{"compound": "a-HfO2 (6.7 OH/nm²)", "system": "reaction O-H* + HfCl4 → O-HfCl3* + HCl at a full inhibitor layer of CF3C2H4SH (bound by CF3C2H4SH + OH* → C3H4SF3* + H2O; 3.3 per nm²), less one molecule per cell,, cell footprint 1.19 nm², gas pressure set to 10 Pa", "method": "transition-state theory on r2SCAN+rVV10", "remark": "not checked against measurements; one patch of a glass that a learned potential made; with estimated vibrations", "activation energy of the reaction from the adsorbed state, from the local Arrhenius slope at 250 °C [eV]": 0.87, "log10 A (s⁻¹), reaction from the adsorbed state, 250 °C": 13.1, "log10 of the rate constant from the adsorbed state in s⁻¹ at 250 °C": 4.7, "log10 of the back-reaction rate constant in s⁻¹ at 250 °C": 11.4, "Arrhenius activation energy of the gaseous product's desorption step, 250 °C [eV]": 0.24, "log10 of the pre-exponential factor for product desorption in s⁻¹ at 250 °C": 14.2}
{"compound": "hydroxylated monoclinic ZrO2(-111), with 4.5 bridging OH per nm², carrying the product of O-H* + Ru(EtCp)(dmpd) → O-Ru(EtCp)* + Hdmpd", "system": "reaction Ru(EtCp)* + H2 → RuH* + EtCpH, 1.33 nm² of surface per supercell", "method": "optB88-vdW//r2SCAN+rVV10", "remark": "not checked against measurements; a barrierless path may exist; from a constrained structure, not a true saddle; includes a rearrangement of the surface", "energy barrier with respect to the adsorbed state [eV]": 0.30}
{"compound": "amorphous SiO2 with 4.1 OH per nm²", "system": "reaction O-H* + HfCl4 → O-HfCl3* + HCl at a full inhibitor layer of (dimethylamino)dimethyl(3,3,3-trifluoropropyl)silane (bound by SiMe2(C2H4CF3)(NMe2) + H* → SiC5H10F3* + C2H7N; 2.1 per nm²), less one molecule per cell,, 1.45 nm² cell, gas at 10 Pa", "method": "transition-state theory on ωB97M-V//r2SCAN+rVV10", "remark": "not checked against measurements; one patch of a glass that a learned potential made; the slab has a lower form; with estimated vibrations", "activation energy of the reaction from the adsorbed state, from the local Arrhenius slope at 250 °C [eV]": 0.75, "log10 of the rate constant from the adsorbed state in s⁻¹ at 250 °C": 5.9, "log10 of the back-reaction rate constant in s⁻¹ at 250 °C": 8.9, "Arrhenius activation energy of the gaseous product's desorption step, 250 °C [eV]": 0.33, "log10 of the desorption rate constant of the gaseous product in s⁻¹ at 250 °C": 12.4, "log10 of the reactive sticking coefficient at 250 °C": -2.0}
{"compound": "Ru(0001), with a quarter layer of O in hcp hollows (2×2)", "system": "reaction Hf(NMe2)4 → C8H23HfN4* + H* (by C-H scission, on the surface's metal atoms; Hf(NMe2)4 = tetrakis(dimethylamido)hafnium) at a full inhibitor layer of aniline (bound by aniline → C6H6N* + ½ H2; 4.0 per nm²), 1.76 nm² cell, gas at 10 Pa", "method": "transition-state theory on r2SCAN+rVV10", "remark": "not checked against measurements; with estimated vibrations", "activation energy of the reaction from the adsorbed state, from the local Arrhenius slope at 250 °C [eV]": 1.41, "log10 A (s⁻¹), reaction from the adsorbed state, 250 °C": 9.7, "log10 of the rate constant from the adsorbed state in s⁻¹ at 250 °C": -3.8, "log10 of the reactive sticking coefficient at 250 °C": -17.1}